Simulation summary

Compound  Method  W_sep [J m-2]  Shortest interfacial contact distance [Å]  Interface dipole potential step ΔV [eV]
SrO(100)/KLaO2(10-14), lattice match 2  r2SCAN+rVV10  0.382  2.69  0.0993